When Mg2CdTe3 in Cc is calculated with strained cells' levels (r2SCAN, without spin-orbit coupling), the electron DP constant is 4.0 eV.
We ran DFT-r2SCAN on SrPtSn in Pnma and found that its net spin moment is 0.00 Bohr magnetons per atom.
We ran Boltzmann equation in r2SCAN+U on CuZn2V2O8 in P-1 and found that its κ_C/(κ_P + κ_C) at room temperature (r2SCAN+U phonon BTE) is 6.00 % and its mean fractional phonon linewidth ⟨Γ/ω⟩ at room temperature from r²SCAN+U is 2.4 %.
We ran Boltzmann equation in r2SCAN+U on CuTaO3 in C2/m and found that its κ_C/(κ_P + κ_C) at room temperature (r2SCAN+U phonon BTE) is 10.00 %, its lattice thermal conductivity anisotropy κ_max/κ_min at room temperature (r2SCAN+U, BTE) is 2.82, its r2SCAN+U BTE phonon thermal conductivity κ_ph in the direction of poorest heat conduction at room temperature is 1.81 W/mK, its average phonon linewidth-to-frequency ratio at room temperature from the Boltzmann transport equation with r2SCAN+U is 2.90 % and its r2SCAN+U direction-averaged lattice thermal conductivity κ_L at room temperature is 3.10 W/mK.
When Zr4Pt2N in Fd-3m is calculated with r2SCAN+rVV10, the B_0 is 188 GPa.
We ran DFT-r2SCAN on CaRh2Si2 in I4/mmm and found that its lowest principal resistivity ρ_min at room temperature (phonon scattering only) is 8.04 μΩ-cm.
We ran DFT-r2SCAN on the (10-1) facet of Y2W2C3 in C2/m and found that its WF is 3.37 eV.
We ran Boltzmann equation in the hybrid HSE06 on rhombohedral Al4C3 (temperature: 300) and found that its HSE06-BTE ⟨κ_l⟩ at room temperature is 29.36 W/mK, its HSE06-BTE phonon thermal conductivity at room temperature, minimised over all directions is 28.85 W/mK, its max/min LTC anisotropy at room temperature (DFT-HSE06 + BTE) is 1.03, its average fractional linewidth Γ/ω at room temperature from the HSE06 phonon BTE is 1.20 % and its off-diagonal share of the lattice thermal conductivity at room temperature in an HSE06 BTE calculation is 1.00 %.
When ZnGaPS in R3m is calculated with DFT-r2SCAN, the lattice thermal conductivity along the a axis at room temperature from the Boltzmann transport equation with r2SCAN is 30.35 W/mK, the lattice thermal conductivity along the b axis at room temperature (BTE, r2SCAN) is 30.35 W/mK, the c-axis lattice thermal conductivity at room temperature from the Boltzmann transport equation with r2SCAN is 33.02 W/mK, the Λ at κ_cum/κ_L = 0.5 (r2SCAN phonon BTE, 300 K) is 415.2 nm, the κ_L (avg., isotopically pure, 300 K, r2SCAN-BTE) is 32.67 W/mK and the four-phonon contribution to the total scattering rate of heat-carrying phonons at room temperature (BTE, r2SCAN) is 10.0 %.
Measurements on Zn2TiO4 (cubic inverse spinel, Fd-3m) find an optical gap of 3.44 eV (direct Tauc plot, phase assigned within multiphase powder, diffuse reflectance Tauc plot). When ordered inverse spinel Zn2TiO4 is calculated with r2SCANh, the calculated band gap E_g is 3.79 eV.
We ran r2SCAN with spin-orbit coupling on Hf2V3Co in R-3m and found that its band gap calculated with r2SCAN including spin-orbit coupling is 0.00 eV.
When the (112) facet of InSn2I5 in I4/mcm is calculated with r2SCAN+rVV10, the surface energy γ is 0.22 J m-2.
We ran r2SCAN+DMFT at 600 K with a fixed double counting on kagome Fe3Sn2 and found that its sensitivity of the electrical resistivity to a factor-of-ten decrease in the assumed scattering rate is 2 % and its paramagnetic DMFT electronic thermal conductivity at 600 K is 7.3 W/mK.
We ran DFT-r2SCAN on Ag2MgGeO4 in Pc (remark: without LO-TO splitting) and found that its ω_max(Γ) is 792 cm^-1.
When Th3PN3 in R-3 is calculated with r2SCAN's bands fitted to HSE06's (with spin-orbit coupling), the HSE06 band gap of the underlying bands, including spin–orbit coupling is 1.13 eV.
We ran DFT-r2SCAN on cubic Laves phase HfFe2 and found that its formation enthalpy is -0.26 eV/atom.
When the (310) facet of Ti4NbC4 in I4/m is calculated with DFT-r2SCAN, the surface energy γ is 2.07 J m-2.
We ran r2SCAN+rVV10 on ZrTe4 in P4/mcc and found that its shear modulus of elasticity is 25 GPa and its E is 58 GPa.
When Cd2GeSiP4 in I-4 is calculated with r2SCAN with the gap of HSE06, with independent particles, the imaginary part of the film's refractive index at 193 nm is 2.58 and the film refractive index at 193 nm is 1.89.
We ran Meep, on r2SCAN on YMn2Pd9 in P4/mmm and found that its wire-grid PER at 193 nm is 12.0 dB and its transmission of the wire grid at 193 nm is 25 %.
We ran DFT-r2SCAN on CsTa(PO4)2 in C2/m and found that its density ρ is 4.12 g/cm^3, its energy above the lowest-energy combination of other phases is -26 meV/atom and its cohesive energy E_c is 5.87 eV/atom.
We ran DFT-r2SCAN on ScPt2In2 in P-3m1 and found that its shear modulus of elasticity is 50 GPa and its E is 133 GPa.
When Cu3O2(BO3) in P2_1/c is calculated with r2SCAN+U, the density ρ is 5.19 g/cm^3 and the energy above the lowest-energy combination of other phases is 46 meV/atom.
We ran DFT-r2SCAN on Ba2Sr2CaTi5O15 in Pm and found that its B_0 is 131 GPa.